DFT results

crystal  system  method  remark  log₁₀(D / cm² s⁻¹) at 100 °C for EF = E_CBM, including trapping at q = 0  log₁₀(D / cm² s⁻¹) at 200 °C for EF = E_CBM, including trapping at q = 0  log₁₀(D / cm² s⁻¹) at 300 °C for EF = E_CBM, including trapping at q = 0  log₁₀(D / cm² s⁻¹) at 400 °C for EF = E_CBM, including trapping at q = 0
vacant O site in amorphous InGaZnO4  mean over samples  DD-PBE0 + transition-state theory with r2SCAN prefactors  a learned potential made the glass; not checked against measurements  -25.0  -19.8  -16.5  -14.1